Calculated properties

We ran GGA-PBEsol on PtCu2Ti in F-43m and found that its DOS near EF (about ±0.2 eV) is 0.833 states/eV per atom and its mean Fermi velocity ⟨vF⟩ is 3.360 10⁵ m/s.
When Hf5CN4 in I4/mmm (-3% axial strain in the [110] direction) is calculated with GGA-PBEsol, the DOS near EF (about ±0.2 eV) is 0.266 states/eV per atom.
We ran GGA-PBEsol on ScVSn2 in Pmn21 (ferromagnetic order) and found that its DOS near EF (about ±0.2 eV) is 0.702 states/eV per atom, its degree of spin polarisation around EF is 13.46 % and its largest atomic spin magnetic moment is 1.344 Bohr magnetons.
We ran revTPSS on LiIr in P-6m2 (shear strain of +2.25% between the [0001] and [11-20] directions) and found that its DOS near EF (about ±0.2 eV) is 0.633 states/eV per atom, its strain energy Es is 0.574 meV atom⁻¹ and its σ_shear is 0.612 GPa.
When HfCoNiSi2 in I-4m2 (under biaxial strain of -0.8% in the (001) plane) is calculated with GGA-PBEsol, the DOS near EF (about ±0.2 eV) is 0.726 states/eV per atom, the strain energy Es is 1.308 meV atom⁻¹ and the average in-plane stress (σxx + σyy)/2 (tensile > 0) is -2.259 GPa.
We ran DFT-LDA on HfPtSSe3 in P3m1 and found that its DOS near EF (about ±0.2 eV) is 0.138 states/eV per atom.
When WMoN in R3m is calculated with GGA-PBEsol, the DOS near EF (about ±0.2 eV) is 0.547 states/eV per atom and the mean Fermi velocity ⟨vF⟩ is 4.050 10⁵ m/s.
When SnC in Cm is calculated with GGA-PBE (remark: doubtful), the DOS near EF (about ±0.2 eV) is 0.337 states/eV per atom.
When Zr2NiAuIn in Cmmm is calculated with GGA-PBEsol (remark: doubtful: the k-mesh, or the interpolation on it, may be too coarse), the DOS near EF (about ±0.2 eV) is 0.579 states/eV per atom.
When HfTi2VSi4 in Pmm2 is calculated with revTPSS, the DOS near EF (about ±0.2 eV) is 0.529 states/eV per atom.
When TaMoN in P4/nmm is calculated with SCAN, the DOS near EF (about ±0.2 eV) is 0.256 states/eV per atom.
We ran GGA-PBE on TiCoGe in P-62m (under biaxial strain of +2.4% in the (11-20) plane) and found that its DOS near EF (about ±0.2 eV) is 0.804 states/eV per atom, its degree of spin polarisation around EF is 7.51 %, its largest atomic spin magnetic moment is 0.188 Bohr magnetons and its strain energy Es is 13.58 meV atom⁻¹.
When Ba2TiNbS6 in P-3m1 (-2.4% axial strain in the [1-100] direction) is calculated with r2SCAN meta-GGA (remark: doubtful), the DOS near EF (about ±0.2 eV) is 0.101 states/eV per atom.
When hcp cadmium (at 4.5 GPa) is calculated with DFT-LDA (remark: doubtful: the cell may not be fully relaxed), the DOS near EF (about ±0.2 eV) is 0.303 states/eV per atom and the mean Fermi velocity ⟨vF⟩ is 11.39 10⁵ m/s.
When CaSrFeBiO6 in F-43m is calculated with GGA-PBEsol (remark: not the ground state), the DOS near EF (about ±0.2 eV) is 0.297 states/eV per atom, the degree of spin polarisation around EF is -82.50 % and the largest atomic spin magnetic moment is 2.425 Bohr magnetons.
When Co2CrSi in Fm-3m is calculated with r2SCAN meta-GGA, the DOS near EF (about ±0.2 eV) is 0.453 states/eV per atom, the mean Fermi velocity ⟨vF⟩ is 2.514 10⁵ m/s, the degree of spin polarisation around EF is 99.98 % and the largest atomic spin magnetic moment is 2.046 Bohr magnetons.
When PtVGeSi in Pm (under biaxial strain of -1.5% in the (001) plane) is calculated with GGA-PBEsol, the DOS near EF (about ±0.2 eV) is 0.627 states/eV per atom, the strain energy Es is 5.503 meV atom⁻¹ and the average in-plane stress (σxx + σyy)/2 (tensile > 0) is -3.839 GPa.
We ran GGA-PBE on C15 LaNi2 in Fd-3m and found that its DOS near EF (about ±0.2 eV) is 0.601 states/eV per atom.
When AgNiAsCl in R3m is calculated with PW91, the DOS near EF (about ±0.2 eV) is 0.663 states/eV per atom and the mean Fermi velocity ⟨vF⟩ is 2.792 10⁵ m/s.
We ran GGA-PBE on ScTaSb2Cl2 in P2/m (at 4 GPa) and found that its DOS near EF (about ±0.2 eV) is 0.491 states/eV per atom.
We ran GGA-PBEsol on Mo2TiN3 in P-6m2 and found that its DOS near EF (about ±0.2 eV) is 0.366 states/eV per atom, its modulus of rigidity (Hill average) is 213.6 GPa, its polycrystalline Young's modulus (Hill) is 531.7 GPa, its elastic stiffness coefficient c11 is 624.1 GPa, its elastic stiffness coefficient c12 is 165.4 GPa and its elastic stiffness coefficient c13 is 206.2 GPa.
When Nb2CO in P-6m2 (at 15 GPa) is calculated with GGA-PBE, the DOS near EF (about ±0.2 eV) is 0.124 states/eV per atom.
When CdI2-type FeBr2 in P-3m1 (+2% uniaxial strain along [11-20], other dimensions held) is calculated with r²SCAN+rVV10, the DOS near EF (about ±0.2 eV) is 0.853 states/eV per atom, the mean Fermi velocity ⟨vF⟩ is 1.501 10⁵ m/s, the degree of spin polarisation around EF is -100 % and the largest atomic spin magnetic moment is 3.582 Bohr magnetons. In the lab, unstrained FeBr2 (CdI2 type, P-3m1) shows an ordered moment of 4.4 μB (for Fe, extrapolated to 0 K).
We ran r²SCAN+rVV10 on Sc6FeSb2 in P-62m (-3% biaxial strain in the (0001) plane, other dimensions held) and found that its DOS near EF (about ±0.2 eV) is 0.850 states/eV per atom.